Computed values

Ta3GaC2 (10-10) [P63/mmc, No. 194] was studied in DFT (r2SCAN) (remark: on (10−10), O next to Ta, H to Ga and Ta), where its dissociation barrier of adsorbed H2O (r2SCAN) equals 0.53 eV, its DFT-r2SCAN energy of side-by-side H2O dissociation products equals -1.62 eV and its H2O dissociation TS energy (r2SCAN) equals -0.27 eV.

Within DFT (r2SCAN), the (001) surface of V36Au12C25 [C2/m] (remark: on the first side of (001), next to Au) is found to have a dissociation barrier of adsorbed H2O (r2SCAN) of 1.80 eV, an activation barrier Ea for dissociative adsorption of H2O(g) calculated with the r2SCAN functional of 1.55 eV, a DFT-r2SCAN energy of side-by-side H2O dissociation products of 1.43 eV and a H2O dissociation TS energy (r2SCAN) of 1.55 eV.

Within DFT (r2SCAN), the (100) surface of YSc2Rh [Pnma] (remark: on (100), next to Sc) is found to have a dissociation barrier of adsorbed H2O (r2SCAN) of 0.11 eV and a H2O dissociation TS energy (r2SCAN) of -0.76 eV.

Within DFT (r2SCAN), AlTiN2 (001) [P4/mmm, No. 123] (remark: on the AlN side of (001), O nearest to Al, H to N) is found to have a dissociation barrier of adsorbed H2O (r2SCAN) of 0.08 eV and a H2O dissociation TS energy (r2SCAN) of -0.64 eV.

Within DFT (r2SCAN), WIr (100) [Pmma, No. 51] (remark: on the first side of (100), O next to W, H to Ir and W) is found to have a dissociation barrier of adsorbed H2O (r2SCAN) of 0.44 eV, a DFT-r2SCAN energy of side-by-side H2O dissociation products of -1.40 eV and a H2O dissociation TS energy (r2SCAN) of -0.32 eV.

Sc6Rh8Pb3 (0001) [P3m1, No. 156] was studied in DFT (r2SCAN) (remark: on the Sc side of (0001), O next to Sc, H to Rh and Sc), where its dissociation barrier of adsorbed H2O (r2SCAN) equals 0.06 eV, its DFT-r2SCAN energy of side-by-side H2O dissociation products equals -2.51 eV and its H2O dissociation TS energy (r2SCAN) equals -1.04 eV.

chalcopyrite MgSnAs2 (110) [I-42d, No. 122] was studied in DFT (r2SCAN) (remark: on (110), O next to Mg, H to As), where its dissociation barrier of adsorbed H2O (r2SCAN) equals 0.85 eV and its DFT-r2SCAN energy of side-by-side H2O dissociation products equals -0.44 eV.

Mn2FeN3 (0001) [P63/mmc, No. 194] was studied in DFT (r2SCAN) (remark: on (0001), O next to Mn, H to Mn and N), where its dissociation barrier of adsorbed H2O (r2SCAN) equals 0.20 eV.

Ni3PtN (111) [Pm-3m, No. 221] was studied in DFT (r2SCAN) (remark: on (111), nearest to Ni), where its dissociation barrier of adsorbed H2O (r2SCAN) equals 0.56 eV and its H2O dissociation TS energy (r2SCAN) equals -0.03 eV.

Within DFT (r2SCAN), NiPt6Al (111) [Fm-3m, No. 225] (remark: on the Pt3Al side of (111), O next to Al, H to Pt) is found to have a dissociation barrier of adsorbed H2O (r2SCAN) of 0.44 eV, a H2O dissociation TS energy (r2SCAN) of -0.07 eV and a DFT-r2SCAN energy of side-by-side H2O dissociation products of -0.49 eV.

Within DFT (r2SCAN), Fe5Co9NiSi5 (010) [Imm2, No. 44] (remark: on the FeCo2Si side of (010), O next to Fe, H to Co and Fe) is found to have a dissociation barrier of adsorbed H2O (r2SCAN) of 0.68 eV, an activation barrier Ea for dissociative adsorption of H2O(g) calculated with the r2SCAN functional of 0.14 eV and a H2O dissociation TS energy (r2SCAN) of 0.14 eV.

Within DFT (r2SCAN), MoNi20Zn2B6 (111) [F-43m, No. 216] (remark: on the Ni6Zn side of (111), next to Ni) is found to have a dissociation barrier of adsorbed H2O (r2SCAN) of 0.69 eV, an activation barrier Ea for dissociative adsorption of H2O(g) calculated with the r2SCAN functional of 0.11 eV and a H2O dissociation TS energy (r2SCAN) of 0.11 eV.

Within DFT (r2SCAN), the (104) surface of Zr16N17 [P-1] (remark: on (104), O next to Zr, H to N and Zr) is found to have a dissociation barrier of adsorbed H2O (r2SCAN) of 0.09 eV and a H2O dissociation TS energy (r2SCAN) of -0.86 eV.

Ni3Cu2 (100) [C2/m, No. 12] was studied in DFT (r2SCAN) (remark: on the NiCu side of (100), next to Ni), where its dissociation barrier of adsorbed H2O (r2SCAN) equals 0.55 eV, its H2O dissociation TS energy (r2SCAN) equals -0.03 eV and its DFT-r2SCAN energy of side-by-side H2O dissociation products equals -1.05 eV.

Within DFT (r2SCAN), the (0001) surface of Ta5Au4C3 [P3m1] (remark: on the second side of (0001), next to Au) is found to have a dissociation barrier of adsorbed H2O (r2SCAN) of 1.54 eV, an activation barrier Ea for dissociative adsorption of H2O(g) calculated with the r2SCAN functional of 1.26 eV, a DFT-r2SCAN energy of side-by-side H2O dissociation products of 0.72 eV and a H2O dissociation TS energy (r2SCAN) of 1.26 eV.

Within DFT (r2SCAN), NaGaSi (001) [P4/nmm, No. 129] (remark: on (001), O next to Na, H to Na and Si) is found to have a dissociation barrier of adsorbed H2O (r2SCAN) of 0.37 eV and a H2O dissociation TS energy (r2SCAN) of -0.16 eV.

Within DFT (r2SCAN), Co5Ni3Pt7 (001) [I4mm, No. 107] (remark: on the Ni side of (001), next to Ni) is found to have a dissociation barrier of adsorbed H2O (r2SCAN) of 0.62 eV, an activation barrier Ea for dissociative adsorption of H2O(g) calculated with the r2SCAN functional of 0.02 eV, a DFT-r2SCAN energy of side-by-side H2O dissociation products of -1.14 eV and a H2O dissociation TS energy (r2SCAN) of 0.02 eV.

Na3SrBi4OSe7 (010) [P1, No. 1] was studied in DFT (r2SCAN) (remark: on the second side of (010), O next to Na, H to O), where its dissociation barrier of adsorbed H2O (r2SCAN) equals 0.12 eV and its DFT-r2SCAN energy of side-by-side H2O dissociation products equals -0.60 eV.

Within DFT (r2SCAN), CoPd3 (111) [Pm-3m, No. 221] (remark: on (111), nearest to Co and Pd) is found to have a dissociation barrier of adsorbed H2O (r2SCAN) of 0.88 eV, an activation barrier Ea for dissociative adsorption of H2O(g) calculated with the r2SCAN functional of 0.31 eV, a DFT-r2SCAN energy of side-by-side H2O dissociation products of -0.44 eV and a H2O dissociation TS energy (r2SCAN) of 0.31 eV.

BaCa2Ru2O7 (100) [Cmc21, No. 36] was studied in DFT (r2SCAN) (remark: on (100), O next to Ca, H to Ca and O), where its dissociation barrier of adsorbed H2O (r2SCAN) equals 0.07 eV and its H2O dissociation TS energy (r2SCAN) equals -1.06 eV.

Within DFT (r2SCAN), Sc5Se6S2 (100) [P4332, No. 212] (remark: on (100), O next to Sc, H to S) is found to have a dissociation barrier of adsorbed H2O (r2SCAN) of 0.66 eV, a H2O dissociation TS energy (r2SCAN) of -0.45 eV and a DFT-r2SCAN energy of side-by-side H2O dissociation products of -1.11 eV.

Ti2AgC (0001) [R-3m, No. 166] was studied in DFT (r2SCAN) (remark: on the first side of (0001), next to Ag), where its dissociation barrier of adsorbed H2O (r2SCAN) equals 1.57 eV, its activation barrier Ea for dissociative adsorption of H2O(g) calculated with the r2SCAN functional equals 1.29 eV and its H2O dissociation TS energy (r2SCAN) equals 1.29 eV.

Within DFT (r2SCAN), the (0001) surface of Ti16Ge5N12 [P-6m2] (remark: on (0001), next to Ge) is found to have a dissociation barrier of adsorbed H2O (r2SCAN) of 0.41 eV, an activation barrier Ea for dissociative adsorption of H2O(g) calculated with the r2SCAN functional of 0.30 eV, a DFT-r2SCAN energy of side-by-side H2O dissociation products of -0.57 eV and a H2O dissociation TS energy (r2SCAN) of 0.3 eV.

Pd13Tl3 (111) [Amm2, No. 38] was studied in DFT (r2SCAN) (remark: on the Pd7Tl side of (111), next to Pd), where its dissociation barrier of adsorbed H2O (r2SCAN) equals 1.06 eV, its activation barrier Ea for dissociative adsorption of H2O(g) calculated with the r2SCAN functional equals 0.64 eV, its DFT-r2SCAN energy of side-by-side H2O dissociation products equals 0.10 eV and its H2O dissociation TS energy (r2SCAN) equals 0.64 eV.

Ta7Nb2Au4C6 (001) [P2/m, No. 10] was studied in DFT (r2SCAN) (remark: on the first side of (001), next to Au), where its dissociation barrier of adsorbed H2O (r2SCAN) equals 1.45 eV, its activation barrier Ea for dissociative adsorption of H2O(g) calculated with the r2SCAN functional equals 1.15 eV, its DFT-r2SCAN energy of side-by-side H2O dissociation products equals 0.31 eV and its H2O dissociation TS energy (r2SCAN) equals 1.15 eV.

Within DFT (r2SCAN), Ni21B6Sb2 (100) [Fm-3m, No. 225] (remark: on (100), next to Ni) is found to have a dissociation barrier of adsorbed H2O (r2SCAN) of 0.55 eV, a H2O dissociation TS energy (r2SCAN) of -0.06 eV and a DFT-r2SCAN energy of side-by-side H2O dissociation products of -1.31 eV.

Within DFT (r2SCAN), LiMgMnIn13GaAs16 (011) [C2, No. 5] (remark: on the MgIn3As4 side of (011), O next to In, H to As) is found to have a dissociation barrier of adsorbed H2O (r2SCAN) of 0.96 eV, a H2O dissociation TS energy (r2SCAN) of -0.16 eV and a DFT-r2SCAN energy of side-by-side H2O dissociation products of -0.26 eV.

Within DFT (r2SCAN), WNi5Cu3 (001) [Amm2, No. 38] (remark: on the second side of (001), next to Cu) is found to have a dissociation barrier of adsorbed H2O (r2SCAN) of 0.90 eV, an activation barrier Ea for dissociative adsorption of H2O(g) calculated with the r2SCAN functional of 0.55 eV, a DFT-r2SCAN energy of side-by-side H2O dissociation products of -0.26 eV and a H2O dissociation TS energy (r2SCAN) of 0.55 eV.

Tc3Ge2As (001) [P212121, No. 19] was studied in DFT (r2SCAN) (remark: on the Tc side of (001), O next to Tc, H to Ge), where its dissociation barrier of adsorbed H2O (r2SCAN) equals 0.75 eV.

MgRh2IrGaGe (001) [Pnma, No. 62] was studied in DFT (r2SCAN) (remark: on (001), O next to Mg, H to Ir), where its dissociation barrier of adsorbed H2O (r2SCAN) equals 0.59 eV and its H2O dissociation TS energy (r2SCAN) equals -0.2 eV.

CoNiSi4 (101) [P4/mmm, No. 123] was studied in DFT (r2SCAN) (remark: on (101), O next to Si, H to Ni), where its dissociation barrier of adsorbed H2O (r2SCAN) equals 0.45 eV, its activation barrier Ea for dissociative adsorption of H2O(g) calculated with the r2SCAN functional equals 0.23 eV and its H2O dissociation TS energy (r2SCAN) equals 0.23 eV.

The (103) surface of Ni13Pt11 [I4/mmm] was studied in DFT (r2SCAN) (remark: on the Ni7Pt5 side of (103), O next to Ni, H to Pt), where its dissociation barrier of adsorbed H2O (r2SCAN) equals 0.71 eV, its activation barrier Ea for dissociative adsorption of H2O(g) calculated with the r2SCAN functional equals 0.14 eV, its DFT-r2SCAN energy of side-by-side H2O dissociation products equals -0.86 eV and its H2O dissociation TS energy (r2SCAN) equals 0.14 eV.